{"compound": "OH-terminated m-HfO2(-111) (terminal OH: 2.3 nm⁻², bridging OH: 2.3 nm⁻²)", "system": "surface Hf atom (bonded to 6 O, and to O of the adsorbate; 1.6 Å below the adsorbate-free surface's top heavy atom) beside the adsorbed product of the step O-H* + Hf(MeCp)2Me(OMe) → O-Hf(MeCp)Me(OMe)* + MeCpH, surface coverage 0.76 nm⁻²", "method": "HSE06 ΔSCF on r²SCAN+rVV10 geometries", "remark": "its lab check passed, but had no case like this; the product may have lower forms; less sure for a transition metal in a compound", "core-level Hf 4f7/2 binding-energy shift (relative to the substrate's own line) [eV]": 0.17}